{"formula": "the reaction CNH2* → CNH* + H* on Si/Ti-terminated Ti5Si3(0001)", "xc": "harmonic transition-state theory on r²SCAN+rVV10//rev-vdW-DF2", "remark": "the same calculation in rev-vdW-DF2 missed its lab check on barriers; run without spin, with rev-vdW-DF2's change with spin added; the program warned about an electronic state; the barrier may be too low, as DFT didn't follow the whole path", "decadic logarithm of the forward rate coefficient in s⁻¹ at 200 °C": 6.1, "decadic logarithm of the forward rate coefficient in s⁻¹ at 300 °C": 7.4, "decadic logarithm of the forward rate coefficient in s⁻¹ at 400 °C": 8.3, "lg(k_rev/s⁻¹) at 300 °C, site-normalised, unit coverages": -6.5}